According to DFT-PBEsol, Zr2NbN3 (P-3m1) has a computed E_g of 0.00 eV.
At the HSE06@PBE level, ordered Ge0.5Si0.5C (R3m) shows a computed E_g of 2.28 eV.
According to DFT-PBEsol, the (100) K2PtH4 surface (I4/mmm) (slab thickness = 14.2 Å) has an electron affinity (EA) of 2.54 eV.
According to PBE0@PBE, the (001) YNbO4 surface (P2/c) (slab thickness = 5.3 Å) has an ionization energy of 8.84 eV.